- the aqueous cleavage of the Si-O bond of SiF3-OSi(CH3)3 (a cluster model of a silylated oxide or low-k film) by water (helped by H3PO4), 3 further explicit waters, etchant at 1 mol/L, associative path: ωB97M-V/SMD//B3LYP-D4 (remark: this method missed its lab check; in ωB97M-V/SMD it lies below a neighboring minimum, so is no barrier from that side) G(TS2) − G(separated reactants) for H transfer at 25 °C 25.6 kJ mol⁻¹
- aqueous Ga(OH)2(H2O)-AsH2 + OH⁻ reaction (Ga–As cleavage, GaAs cluster model), no further explicit waters, etchant at 1 mol/L, hydrolysis: ωB97M-V/SMD//B3LYP-D4 (remark: this method missed its lab check; in ωB97M-V/SMD it lies below a neighboring minimum, so is no barrier from that side; includes the metal's uptake of water; the metal may hold too few waters; with so few waters the separated reactants lie too high, so the etchant seems too reactive) G(TS2) − G(separated reactants) for H transfer at 25 °C -19.2 kJ mol⁻¹
- GaCl2(H2O)-SbH2 + Br2 reaction in water (Ga–Sb bond oxidation, cluster model of GaSb), 3 further explicit waters, etchant at 1 mol/L, multistep oxidation: r2SCAN-D4/SMD//B3LYP-D4 (remark: this method missed its lab check; no saddle was found, so a constrained structure stands in for it; includes the metal's uptake of water; the metal may hold too few waters) relative free energy of TS2 at 25 °C (Sb-Br bond formation, separated reactants taken as zero) -148.7 kJ mol⁻¹
- Si–Br bond rupture by F⁻(aq) in the post-halogen-etch silicon model cluster Si(SiH3)3–Br, 3 further explicit waters, etchant at 1 mol/L, associative path: r2SCAN-D4/SMD//B3LYP-D4 (remark: this method missed its lab check; no saddle was found, so a constrained structure stands in for it) ΔG_TS2 relative to the free reactants (Si-Br breaking, T = 25 °C) 11.1 kJ mol⁻¹
- the aqueous cleavage of the Si-O bond of Si-OH at a corner of the cube Si8O12, whose other corners bear H (a cluster model of SiO2) by HF with H3O⁺, 3 further explicit waters, etchant at 1 mol/L, its parts already together, associative path: LC-ωPBE-D3(BJ)/SMD//B3LYP-D4 (remark: this method missed its lab check; in ωB97M-V/SMD it lies below a neighboring minimum, so is no barrier from that side) G(TS2) − G(separated reactants) for H transfer at 25 °C 35.4 kJ mol⁻¹
- aqueous cleavage of the Si-O bond of Si(CH=CH2)(OH)2-OSiH3 (a cluster model of a low-k film or a silane's monolayer) by HF, 3 further explicit waters, etchant at 1 mol/L, associative path: PBE0-D3(BJ)/SMD//B3LYP-D4 (remark: this method missed its lab check; in ωB97M-V/SMD it lies below a neighboring minimum, so is no barrier from that side) G(TS2) − G(separated reactants) for H transfer at 25 °C 45.2 kJ mol⁻¹, free energy at 25 °C of the third activated complex (cleavage of the Si-O bond) with the separated reactants taken as zero 44.0 kJ mol⁻¹
- aqueous Si(CH3)(OH)2-NHSiH3 + HF + H3O⁺ reaction (Si–N cleavage, SiCN cluster model), 3 further explicit waters, etchant at 1 mol/L, its parts already together, associative path: LC-ωPBE-D3(BJ)/SMD//B3LYP-D4 (remark: this method missed its lab check; in ωB97M-V/SMD it lies below a neighboring minimum, so is no barrier from that side) G(TS2) − G(separated reactants) for H transfer at 25 °C -4.8 kJ mol⁻¹, Gibbs free energy of TS3 (Si-N bond cleavage and H transfer) relative to the separated reactants at 25 °C -0.5 kJ mol⁻¹
- aqueous Si(CH3)3-NHSiH3 + HF2⁻ reaction (Si–N cleavage, SiCN cluster model), 3 further explicit waters, etchant at 1 mol/L, associative path: ωB97M-V/C-PCM//B3LYP-D4 (remark: this method missed its lab check; in ωB97M-V/SMD it lies below a neighboring minimum, so is no barrier from that side) ΔG_TS2 relative to the free reactants (Si-N breaking, T = 25 °C) 54.5 kJ mol⁻¹